DFT results

1. zinc telluride, +4.5% shear strain between [001] and [110]: GGA-PBEsol (remark: doubtful) static εr 11; vs lab value: unstrained ZnTe (sphalerite, F-43m): static permittivity = 9.67
2. BeCd₂S₃ (Cmc2₁): r2SCAN meta-GGA static εr 9
3. BaMg₅P₄ (P-3m1), +2.25% uniaxial strain along [1-100]: GGA-PBEsol static εr 20
4. CaMg₂P₂O₈ (P-3): GGA-PBEsol static εr 7
5. InAl2N3 (Cc): GGA-PBEsol static εr 10
6. Mg2Cd2Se3Te (Pm): r2SCAN meta-GGA static εr 8
7. YScV2O8 (I-4), +1.5% biaxial strain in the (001) plane: GGA-PBEsol static εr 25
8. Sr₂Zn₂O₂SeTe (P3m1): GGA-PBEsol (remark: doubtful) static εr 12
9. Na₃Li₃H₄At₂ (C222): r2SCAN meta-GGA static εr 15
10. CsCd₂GaSe₄ (I-42m): r2SCAN meta-GGA (remark: doubtful) static εr 12
11. Ca₂Mg₂SeS₃ (Amm2): DFT-LDA static εr 22
12. SrCa3Sn2O8 (Pm): r2SCAN+D3(BJ)-ATM static εr 11
13. CsLiMgO2 (C2/m): r2SCAN meta-GGA static εr 11
14. Ti₃Si₄C₇ (R3m): r2SCAN meta-GGA static εr 17
15. Cs₂GeCl₅I (I4mm), +0.75% biaxial strain in the (110) plane: r2SCAN meta-GGA static εr 6
16. CsSr₂O₆I (R-3): r2SCAN meta-GGA static εr 9